RPBE on rescaled r²SCAN geometries run on HfC (space group Fm-3m), F migration by the interstitial mechanism, at rest F takes a site of C and pushes that atom out (remark: not checked against measurements; reaching this path from the most stable site may cost more) finished: migration energy for three-dimensional diffusion excluding zero-point energy = 2.77 eV, ZPE-corrected 3D migration barrier (ZPE from r2SCAN) = 2.79 eV
DD-RSH-CAM run on ordered Hf0.5Zr0.5O2 (space group No. 2), point defect Rh_Zr, an ordered alloy (remark: less sure for a partly filled d or f shell; the carriers may be the host's own; a charge may not be stable) finished: (-3/-5) thermodynamic transition level above the valence band edge = 6.20 eV, (-3/-5) thermodynamic transition level below the conduction band edge = 0.33 eV
LC-ωPBE run on Si3≡Si• dangling bond near the HfO2/Si(001) interface, 0.7 Å into the Si from interface 2, the lower (001) face of Si against HfO2, total charge 0, reaction: Si• + H2S → Si-SH + H (remark: one path at one site in one model; a route with other bond changes is lower; the released atom ends up bonded, not free; not checked against measurements) finished: Ea,rev = 0.83 eV
HSE06 run on C-type Y2O3, substitutional vanadium impurity at the yttrium site, on the Y site with 6 O neighbours at a mean 2.28 Å, net spin 0 μB at charge +2 and 1 μB at charge +1 (remark: the host also self-traps holes; such energies were too low in their lab check) finished: vertical emission energy for radiative capture of a hole by the defect in charge state +1 = 0.70 eV, vertical photoionization energy for hole emission from charge state +2 = 3.42 eV
rev-vdW-DF2//r²SCAN+rVV10 run on W(NtBu)2(NMe2)2 adsorbed on 4H-SiC(0001), with one H on each top Si atom, coverage 0.64 per nm², intact (remark: not checked against measurements) finished: adsorption energy E_ads (negative = exothermic) = -0.61 eV
r²SCAN ΔSCF run on amorphous multicomponent oxide with In, Ga and Zn cations in a mole ratio of 1:2:1, O atom (neighbours Ga at 1.83 Å (which has 4 O), Ga at 1.85 Å (5 O), Zn at 1.97 Å (4 O), Ga at 2.31 Å (4 O); 3.03 Å from the defect) at an O vacancy (charge 0; the missing O was bonded to 1 In and 2 Ga; nearest metals Ga at 1.5 Å, Ga at 1.6 Å, In at 2.3 Å, Zn at 2.9 Å and Zn at 2.9 Å) (remark: not checked against measurements; a learned potential made the glass) finished: EB(O 1s) − ⟨EB(O 1s, defect-free film)⟩ = -0.04 eV
r²SCAN+rVV10 run on Ca+Sn co-substituted rocksalt AlN (cation-site fractions: 25% Ca, 25% Sn), stress-free, one quasi-random Al24Ca12Sn12N48 cell (remark: this method missed its lab check) finished: ΔE vs. wurtzite (B4) = 201.6 meV per formula unit
PBEsol run on LuSi (space group No. 63), randomly placed Si atoms on Lu sites, 6.2 per 100 lattice sites, or 12% of the Lu sites (remark: many defects may have changed form on relaxing) finished: ρ = 7.89 g/cm³, volume dilatation referred to a perfect lattice of as many sites (uncertain by no less than 0.5 percentage points) = -0.9 %
LC-ωPBE-D3(BJ)/SMD//B3LYP-D4 run on Si-O scission of Si(CH2CH2CF3)(OH)2-OSiH3 by OH⁻ in water, modelling a low-k film or a silane-derived monolayer, 3 further explicit waters, etchant at 1 mol/L, associative path (remark: this method missed its lab check) finished: ΔG of the reactant complex vs. separated reactants (25 °C) = 0.0 kJ mol⁻¹, G(TS1) − G(separated reactants) for Si–O formation at 25 °C = 53.7 kJ mol⁻¹, free energy of the adduct intermediate relative to the isolated reactants at 25 °C = 27.0 kJ mol⁻¹, G(TS2) − G(separated reactants) for the Si–O bond-breaking step at 25 °C = 46.8 kJ mol⁻¹, Gibbs energy ΔG of the post-reactive complex relative to the reactants at infinite separation (25 °C) = -4.1 kJ mol⁻¹
r²SCAN+rVV10 run on single Ta adatom on uncoated RuAl(110) (remark: this method missed its lab check on metal adatoms; the slab's magnetism may be an artefact) finished: Eb of the adatom relative to the free atom (negative = bound) = -7.543 eV
optB86b-vdW on r²SCAN geometries run on NbC (space group Fm-3m), Si migration by the vacancy mechanism, on C's site, paired with a vacancy of C, rich limits set by the pure elements or spontaneous vacancies, ignoring other compounds (remark: the same calculation in r2SCAN missed its lab check; diffusion in real samples may be far faster) finished: Nb-rich activation energy for diffusion via equilibrium vacancies = 2.50 eV, C-rich activation energy for diffusion via equilibrium vacancies = 2.63 eV
RPBE on rescaled PBEsol geometries run on Co (space group P63/mmc), (4-1-30) surface, unreconstructed, terrace ending in a close pair of planes, vicinal to (10-10), second lowest-energy edge termination in PBEsol, whose least coordinated atom is Co with 5 neighbours (remark: not checked against measurements) finished: surface formation energy = 2.3 J m-2; vs expt.: Co (phase not stated): mean surface energy 1.95 J/m² (at melting point)
HSE06 on r²SCAN geometries run on amorphous Ga-Zn mixed oxide with a molar Ga-to-Zn ratio of 5:1, O atom (bonded to 3 Ga at 1.84 to 2.03 Å) (the lower in coupling of 2 such), defect-free, quenched sample 4 (remark: such values missed their lab check; a learned potential made the glass; the sign means little, as η is near 1) finished: ¹⁷O quadrupole coupling constant (C_Q) = 4.46 MHz
HSE06 ΔSCF on r²SCAN+rVV10 geometries run on F-terminated m-HfO2(-111) (18.3 F nm⁻²), surface Hf atom (bonded to 4 F and O, and to 2 N of the adsorbate; 0.3 Å above the adsorbate-free surface's top heavy atom) beside intact adsorbed Sn(NMe2)4, coverage 0.76 per nm² (remark: its lab check passed, but had no case like this; the surface is metastable, as it has a lower form; its calibration, in a metal, may not carry over; a bond of the surface opens; less sure, as electrons probably drifted into a level that the hole pulls down; less sure for a transition metal in a compound) finished: EB(Hf 4f7/2) (adsorbate-free surface E_vac = 0, calibrated to one experimental line) = 24.75 eV
r²SCAN+rVV10 run on amorphous SiO2 of ordinary density, built by bond switching, reaction Si-O + H2 → Si-H + H-O of one molecule with one Si-O bond, at one 1.64 Å bond picked for a low product, with the attacked Si bonded to 4 O, and the leaving O to 2 Si at an angle of 143° to the bond (remark: the glass is a bond-switching model) finished: change in zero-point energy on forming the prereaction complex from the gas-phase molecule and the empty glass = 0.03 eV, ZPE correction to the barrier measured from the separated reactants (free gas and empty glass) = 0.12 eV, ZPE(products) − ZPE(free reactant molecule) − ZPE(empty glass) = 0.24 eV
LAK on r²SCAN geometries run on anatase-phase TiO2 (space group I41/amd) with 0.781% of the O atoms replaced by H (4.6×10²⁰ cm⁻³), periodic array of neutral dopants, at the undoped r2SCAN lattice, no spin-orbit coupling (remark: not checked against measurements) finished: rms electron–impurity matrix element times supercell volume at momentum transfer 0.66 Å⁻¹, 0.12 eV from the band edge = 9 eV Å³
HSE06 on r²SCAN geometries run on amorphous In-Ga mixed oxide with a molar In-to-Ga ratio of 2:1, O atom (bonded to 3 In and 1 Ga at 1.86 to 2.41 Å), defect-free, quenched sample 4 (remark: such values missed their lab check; a learned potential made the glass) finished: ¹⁷O quadrupole coupling constant (C_Q) = 3.09 MHz
r2SCAN run on W bicrystal (bcc) with O interstitial at its asymmetric Σ27 (1 -4 1)/(-11 -4 5) boundary, 35.4°, site ranked 63 of 88 from the most stable by a learned potential, 0.78 solute atoms per nm² finished: min. O-W interatomic distance, d_min = 2.02 angstrom, net Bader charge of the O solute atom = -1.31 e, atomic volume of the O solute (Voronoi) = 10.7 Å3
r2SCAN run on S at the coincidence interface of W(001) with TiN(001), one solute atom per 0.80 nm², matched at 8:9 surface cells, rotated by 45°, TiN strained by -0.2% and -0.2% (remark: this method missed its lab check; an idealized interface, with no sites tried inside the TiN) finished: Rice-Wang strengthening energy per solute atom (positive = strengthening, negative = embrittling), solute remaining on the TiN surface = 0.27 eV, segregation-induced change in W_sep per unit area (solute staying on the TiN fracture surface) = 0.05 J m-2
RPBE//rev-vdW-DF2 run on Al(CH3)3Cl(a) → Al(CH3)3(a) + Cl(a) on the Al-terminated (100) face of NiAl (remark: this method puts whole depositions too far uphill; a bond is so stretched that an adsorbate may be little more than its pieces) finished: ΔEr (each adsorbed species calculated separately) = -0.33 eV
r²SCAN+rVV10 run on initially bare Si(111), with adatoms and rest atoms (2×2), after adsorbing 1.3 F per nm², reaction F(g) → F(surface), 1.53 nm² cell (remark: this method missed its lab check on metals) finished: ΔEr averaged over coverage from 0 to this value = -5.66 eV
rev-vdW-DF2 run on dissociation of adsorbed TaBr5 into TaBr4* and Br* on Al-terminated Al3Ta(110) bearing 3.6 CH3CH(CH2)CH3 per nm², 1.4 nm² cell (remark: this method missed its lab check on clean surfaces' barriers; the layer rearranges into a higher form than its reference, and a lower one may exist; it binds differently on the clean surface) finished: transition-state destabilisation relative to the clean surface, both energies referenced to the gas (positive = less stable) = 2.30 eV
optB88-vdW//rev-vdW-DF2 run on reaction Mo(CH2CHCH2)Cp(CO)2* → MoCp(CO)2* + CH2CHCH2* on Mo(110) precovered with 9.1 CO per nm², 1.75 nm² cell (remark: the same calculation in rev-vdW-DF2 missed its lab check on clean surfaces' barriers; the barrier may be far too high, as the path may not begin at the reactant's lowest pose) finished: energy barrier for the surface reaction from the adsorbed initial state = 1.07 eV
HSE06 on r²SCAN geometries run on a-InGaZnO4 obtained at a quenching rate of 270 K ps⁻¹, O atom (bonded to 1 In, 1 Ga and 1 Zn; 3.89 Å from the defect) at an O vacancy with one H 2.3 Å away (charge -1; as H on metal; the missing O was bonded to 2 In and 2 Zn; the metals nearest to the vacant site are Zn at 1.6 Å, In at 1.8 Å, Zn at 1.9 Å, In at 2.3 Å and Ga at 3.4 Å) (remark: such values missed their lab check; a learned potential made the glass; it may ionize in a larger cell; metals trap two of the electrons, and in HSE06 such forms are almost never as stable as charge +1; the sign means little, as η is near 1) finished: ¹⁷O quadrupole coupling constant (C_Q) = -5.08 MHz